{"formula": "CeSnO₄", "sg": "No. 129", "case": "2/2 SL", "xc": "DFT (PBEsol)", "hole effective mass (harmonic mean over directions) [m_0]": 1.324}
{"formula": "C-type Lu₂Si₂O₇", "case": "under biaxial strain of +1.5% in the (100) plane", "xc": "DFT (r2SCAN)", "strain energy [meV atom⁻¹]": 3.963, "⟨σ_∥⟩ (tension positive) [GPa]": 3.371}
{"formula": "In3RhGa2", "sg": "Immm", "case": "on the lattice of Mg3RhGa2", "xc": "DFT (r2SCAN)", "D(E) averaged from about 0.2 eV below to about 0.2 eV above E_F [states/eV per atom]": 0.405}
{"formula": "SrSnS₂", "sg": "No. 166", "xc": "GW (G0W0@PBE)", "calculated direct gap E_g,dir [eV]": 1.980}
{"formula": "Al₄TeSe₃At₄", "sg": "No. 1", "xc": "HISS", "calculated E_g [eV]": 2.28}
{"formula": "InGa4AlNP5", "sg": "Cm", "xc": "DFT (r2SCAN)", "formation energy from the elements [eV atom⁻¹]": -0.47}
{"formula": "Ag₂ZnSn", "sg": "No. 119", "xc": "MACE-MPA-0 (machine-learned potential)", "Voigt–Reuss–Hill shear modulus [GPa]": 7.95, "Young's modulus (Voigt–Reuss–Hill average) [GPa]": 22.87, "elastic stiffness coefficient c11 [GPa]": 76.39, "elastic stiffness coefficient c12 [GPa]": 57.86, "elastic stiffness coefficient c13 [GPa]": 51.51, "elastic stiffness coefficient c33 [GPa]": 85.19}
{"formula": "CdPbO₃", "sg": "No. 148", "xc": "DFT (LDA)", "mean atomic volume [Å^3/atom]": 13.7}
{"formula": "AuAlS2", "sg": "I-42d", "xc": "hybrid DFT (HSE06)", "ρ [g/cm^3]": 5.721, "average nearest-neighbour interatomic distance [Å]": 2.329, "unit-cell edge length a [Å]": 5.622, "c-axis lattice parameter [Å]": 10.58, "average bond length from Au to its 4 closest atoms [Å]": 2.524}
{"formula": "In₂AlGaTe₄", "sg": "No. 121", "xc": "PET-MAD-S 1.6 (machine-learned potential)", "lowest ω_opt(Γ) (< 0 if imaginary) [cm⁻¹]": -35.27}
{"formula": "Pb₂AlTaO₆", "sg": "No. 225", "xc": "OFR2", "hole effective mass (harmonic mean over directions) [m_0]": 0.449}
{"formula": "BaLa₂Ni", "sg": "No. 160", "xc": "BEEF-vdW", "mean atomic volume [Å^3/atom]": 38.3}